Simulation summary

Q: What does r²SCAN with HSE06 band edges give for a Cl substitutional on O in 2H-barium nickel trioxide (space group P6<sub>3</sub>/mmc, #194) (in the growth regime where the defect forms most readily) (remark: further charges may be stable)?
A: The formation energy for E<sub>F</sub> in the middle of the band gap is 1.78 eV.

Q: What does r²SCAN+rVV10 give for NpO2F2 (space group R-3m)?
A: The V<sub>zz</sub> at the O nucleus is 1.20 ×10²¹ V/m², the EFG asymmetry (O) is 0.00, the size of the O NMR quadrupolar coupling C<sub>Q</sub> is 0.741 MHz, the highest nuclear quadrupole resonance frequency of oxygen is 0.222 MHz, the V<sub>zz</sub> at the F nucleus is -4.31 ×10²¹ V/m² and the EFG asymmetry (F) is 0.00.

Task: estimate the r²SCAN shifted to the HSE06 gap result for CuY<sub>3</sub>Se<sub>6</sub> (space group P2<sub>1</sub>/m, #11).
Answer: theoretical absorption threshold measured from the band-gap energy 0.11 eV and direct optical absorption coefficient α at λ = 589 nm 34 per μm

Task: estimate the r²SCAN with HSE06 band edges result for a Cr substitutional on Sc in zircon-type scandium orthovanadate (space group I4<sub>1</sub>/amd, #141) (in the growth regime where the defect forms most readily).
Answer: energy of formation for net charge +1 with the electron chemical potential at the VBM -0.03 eV